Computed values

r2SCAN on HSE06 geometries predicts that a vacancy–Be defect pair (VGa–BeGa) in β-Ga2O3 (C2/m) (charge -1, spin 1/2, on the Ga site with 4 O at a mean 1.84 Å and the Ga site with 6 O at a mean 2.00 Å, about C1 symmetry, nucleus: Ga with 6 O at 1.89 to 2.20 Å, 2.2 Å from the atom with the most spin) (remark: this charge is never the stable one; the ground state is unsure) has a ⁶⁹Ga quadrupolar coupling constant C_Q of 14.1 MHz and a spin density integrated over the atom's Voronoi cell of 0.000 electrons.
HSE06 gives F on N's site next to Mn on Ga's site in wurtzite GaN (P63mc) (charge +2, spin 2, about Cs symmetry, nucleus: Ga with 4 N at 1.94 to 1.97 Å, 3.3 Å from the atom with the most spin) a ⁶⁹Ga quadrupolar coupling constant C_Q of 6.73 MHz, an asymmetry parameter η of 0.55, a spin density integrated over the atom's Voronoi cell of 0.008 electrons, an atomic s spin population ρ_s (PAW sphere) of 0.004 electrons and a p-projected spin magnetization within the atom's PAW sphere of 0.005 electrons.